Calculated properties

Hf$_2$CS$_2$ (I4/mmm) was studied in PBE+D3(BJ), where its bulk modulus equals 63 GPa. Within r2SCAN, D019 GaTi$_3$ (remark: doubtful) is found to have a density of states within about 0.2 eV of the Fermi level of 0.642 states/eV per atom.